Crystal; Symmetry; Method; Remark; Incompressibility [GPa]
Fe1 Hf1 Rh2; No. 123; MACE-MPA-0 (machine-learned potential); not the ground state; 204
Al1 Bi2 Cr1 O6; No. 146; GGA-PBEsol; -; 143